{"compound": "CH2C(O)CC(CH)O adsorbed on Ir(211) precovered with 3.7 O per nm²", "system": "1.09 nm² cell", "method": "RPBE//rev-vdW-DF2", "remark": "the same calculation in rev-vdW-DF2 missed its lab check on clean surfaces", "formation energy (against CH4(g), H2O(g) and H2(g)) [eV]": 9.17, "change in adsorption energy from the clean surface (positive if weaker) [eV]": 1.69}
{"compound": "SiH3 coadsorbed with acac on Mo(110) (acac preadsorbed at 2.3 nm⁻²)", "system": "1.75 nm² cell, acac: acetylacetonate", "method": "RPBE//rev-vdW-DF2", "remark": "the same calculation in rev-vdW-DF2 missed its lab check on clean surfaces; the layer has a lower arrangement that the search missed", "formation energy (against SiH4(g) and H2(g)) [eV]": -1.08}
{"compound": "As vacancy near the Al2O3/GaAs(001) interface with As termination", "system": "0.7 Å into the GaAs from interface 1, the upper As-terminated (001) face of GaAs against Al2O3, at a site bonded to 2 Al + 2 Ga, Fermi level at the VBM of GaAs, against grey As", "method": "HISS", "remark": "one site in one model; the carrier is trapped on other atoms nearby; not checked against measurements", "formation energy (charge -2) [eV]": 5.56}
{"compound": "Rh(100) with adsorbed cyclo-C(CHCH)CH(O)CHCHCH", "method": "r2SCAN+rVV10//rev-vdW-DF2", "remark": "the same calculation in rev-vdW-DF2 missed its lab check", "formation energy (against CH4(g), H2O(g) and H2(g)) [eV]": 6.86}
{"compound": "CH3C(CH3)CH3 adsorbed on Si-terminated tetragonal WSi2(112) precovered with 7.2 N per nm²", "system": "1.24 nm² cell", "method": "r2SCAN+rVV10//rev-vdW-DF2", "remark": "the same calculation in rev-vdW-DF2 missed its lab check on clean surfaces; the surface itself rearranges", "formation energy (against CH4(g) and H2(g)) [eV]": 1.39, "change in adsorption energy from the clean surface (positive if weaker) [eV]": -0.03}
{"compound": "H interstitial defect in the vicinity of the orthorhombic Hf0.5Zr0.5O2(100)/a-Al2O3 interface", "system": "3.5 Å into the amorphous Al2O3 from interface 1, bonded to 1 O at charge +1, bonded to 2 Al at charge -1, Fermi level at the VBM of orthorhombic Hf0.5Zr0.5O2, against H2 molecules", "method": "HISS", "remark": "one site in one model; its depth differs with its charge; not checked against measurements", "formation energy (charge +1) [eV]": -3.90}
{"compound": "Si vacancy near the interface of Al2O3 on the (0001) face of 4H-SiC", "system": "0.8 Å into the 4H-SiC from interface 1, the Si face, (0001), of 4H-SiC against Al2O3, at a site bonded to 3 C + 1 O, Fermi level at the VBM of 4H-SiC, against Si", "method": "HSE", "remark": "one site in one model; the defect moves or rebonds away from this site; not converged with the cell's size; not checked against measurements", "formation energy (charge -3) [eV]": 12.30, "formation energy (charge -4) [eV]": 13.67}
{"compound": "CH3CCH3* on Al-terminated Ni2Al3(10-11)", "method": "rev-vdW-DF2", "remark": "this method missed its lab check", "formation energy (against CH4(g) and H2(g)) [eV]": 1.60}
{"compound": "SiHCl2/NbSi2(10-12) (Si-terminated, Si precoverage 13.7 nm⁻²)", "system": "slab cell with a surface area of 1.53 nm²", "method": "optB88-vdW//rev-vdW-DF2", "remark": "the same calculation in rev-vdW-DF2 missed its lab check on clean surfaces; the surface itself rearranges; the layer has a lower arrangement that the search missed", "formation energy (against HCl(g), SiH4(g) and H2(g)) [eV]": -2.70, "change in adsorption energy from the clean surface (positive if weaker) [eV]": -0.19}
{"compound": "C on Si's site near the interface of SiO2 on 4H-SiC(11-20)", "system": "0.6 Å into the amorphous SiO2 from interface 2, at a site bonded to 1 C + 3 O, Fermi level at the VBM of 4H-SiC, against graphite and Si", "method": "HISS", "remark": "one site in one model; not checked against measurements", "formation energy (charge +2) [eV]": 4.50, "formation energy (charge +1) [eV]": 5.21, "formation energy (charge 0) [eV]": 5.89}
{"compound": "interstitial H near the interfaces of the Si(001)/SiO2/ZrO2 stack", "system": "0.4 Å into the amorphous ZrO2 from interface 2, the first interface of SiO2 with ZrO2, bonded to 1 O at charge +1, bonded to 2 Zr at charge -1, Fermi level at the VBM of Si, against H2 molecules", "method": "r²SCAN", "remark": "one site in one model; includes a wider rearrangement of the stack; not checked against measurements", "formation energy (charge +1) [eV]": 0.00}
{"compound": "CH3CHI(ads) on I-precovered Ru(0001) with an I areal density of 4.9 × 10^14 cm⁻²", "system": "slab cell with a surface area of 1.02 nm²", "method": "RPBE//rev-vdW-DF2", "remark": "the same calculation in rev-vdW-DF2 missed its lab check on clean surfaces", "formation energy (against CH4(g), HI(g) and H2(g)) [eV]": 3.06, "change in adsorption energy from the clean surface (positive if weaker) [eV]": -0.27}
{"compound": "H_i in a-In-Al-Zn-O (In:Al:Zn = 3:1:2)", "system": "mean over sites, Fermi level at the conduction band minimum, against ½H2", "method": "DD-PBE0", "remark": "a learned potential made the glass; not checked against measurements", "formation energy (charge +1) [eV]": -0.34, "formation energy (charge -1, counting only the hydride at -1) [eV]": 0.70}
{"compound": "extra O atom at an interstitial site near the amorphous Al2O3/amorphous SiO2 interface", "system": "2.0 Å into amorphous Al2O3 from interface 1, bonded to 3 Al at charge +2 and to 4 Al at charge -2, E_F at the VBM of amorphous Al2O3, O2 molecule reference", "method": "r²SCAN", "remark": "one site in one model; includes a wider rearrangement of the stack; the defect moves or rebonds away from this site; not converged with the cell's size; not checked against measurements", "formation energy (charge +1) [eV]": 0.39, "formation energy (charge 0) [eV]": 0.76}
{"compound": "near-interfacial V_Si center in an Al2O3-on-Si(001) stack", "system": "4.6 Å into the Si from interface 2, the lower (001) face of Si against Al2O3, at a site bonded to 4 Si, Fermi level at the VBM of Si, against Si", "method": "HSE", "remark": "one site in one model; a nearby site is lower; a lower state of another sort isn't counted; not converged with the cell's size; not checked against measurements", "formation energy (charge -2) [eV]": 5.33}
{"compound": "Hf(CpH)Cl adsorbed on Hf/N-terminated HfN(100)", "method": "rev-vdW-DF2", "remark": "this method missed its lab check", "formation energy (against Hf(s), CH4(g), HCl(g) and H2(g)) [eV]": 2.41}